When Ti_i in diamond-cubic Ge (No. 227) (at the measured lattice, charge +2, spin 1, about C3v symmetry, nucleus: Ge with 4 Ge at 2.44 to 2.57 Å and 1 Ti at 2.58 Å, 2.58 Å from the atom with the most spin, mean of 3 alike) is calculated with PBEsol on HSE06 geometries, the net spin within the atom's Voronoi cell is 0.029 electrons.
We ran HSE on P_In in ZB InP (charge +1, spin 1/2, about C3v symmetry, nucleus: P with 4 P at 2.28 to 2.61 Å, part of the defect, 2.61 Å from the atom with the most spin) (remark: its structure isn't quite that of the measured centre) and found that its net spin within the atom's Voronoi cell is 0.154 electrons, its Ns↑ − Ns↓ in the atom's PAW sphere is 0.104 electrons, its net p-electron spin within the atom's projector augmented-wave sphere is 0.037 electrons and its d-orbital spin population in the atom's PAW sphere is 0.001 electrons.